We ran HSE06 on (Na, In)-codoped w-ZnO with Na on 16.7% and In on 16.7% of cation sites (zero pressure, one Zn₃₂Na₈In₈O₄₈ SQS) (remark: not checked against measurements) and found that its electromechanical coupling coefficient k_t² is 12.5 %. We ran r²SCAN+rVV10 on AlN with dual cation substitution by Be (16.7%) and Si (16.7%) in the layered-hexagonal (h-BN-type) phase, layers held planar (zero pressure, one Al₃₂Be₈Si₈N₄₈ SQS) and found that its effective CN of N is 4.2 and its average bond distance of N to its bonded neighbors is 1.876 Å.